We ran r²SCAN+rVV10 on the reaction La-O + H2S → La-SH + H-O of one molecule with one La-O bond in amorphous-phase La2Si2O7 (at one 2.64 Å bond picked for a low transition state and for a low product, with the attacked La bonded to 9 O, and the leaving O to 3 La at angles of 95° and 138° to the bond, in the product) (remark: a learned potential made the glass; other bonds change too; the attacked bond doesn't fully break) and found that its d(La–O) between the attacked and leaving atoms is 3.02 Å, its distance of the molecule's sulfur atom from the attacked lanthanum atom is 3.35 Å, its S(molecule)–H(transferred) distance is 2.88 Å and its d(O_leaving–H_transferred) is 0.97 Å.